Calculated properties

compound; system; theory; remark; result
Si₀.₅Ge₀.₅(100) with Si–OH and Ge–H on every dimer, alternating between the two sides of the row; etch step (*Ge)(*GeH)(*Si)Si(OH) + HBr(g) → (*Ge)(*Si)SiBr(OH) + *GeH2 (HBr breaking the Si-Ge dimer bond), at the Si that starts bonded to O at 1.66, Si at 2.36, Ge at 2.40 and Ge at 2.46 Å, whose 2.46 Å bond breaks, 1.22 nm² cell; r2SCAN+rVV10; one random arrangement of the alloy; Δμ per cell along the outward normal (final minus initial surface, any gaseous product removed) -0.08 e Å
GaN(101̄0) with each topmost Ga capped by one NH₂ and each topmost N by one H; etch step *Ga + *NH2 + HF(g) + NH3(g) → *Ga-F + NH3(g) + NH3(g) (HF turning NH2 into NH3, with NH3 as the proton's relay), 0.99 nm² cell; r2SCAN+rVV10; -; Δμ per cell along the outward normal (final minus initial surface, any gaseous product removed) -0.16 e Å
fluorine-passivated Si(100)-2×1 surface with one fluorine atom on each dimer atom; "etch step F2(g) → F (on a further Si) + F (on the site's own Si), with the surface's Si-Si (the named bond) parted (the first reaction of F2 near the Si-Si back bond of (*O)(*Si)(*SiF)SiF; O inserted in one of its back bonds), 1.18 nm² cell"; r2SCAN+rVV10; -; μ_⊥(products adsorbed) − μ_⊥(initial surface) per cell, positive toward the vacuum -0.01 e Å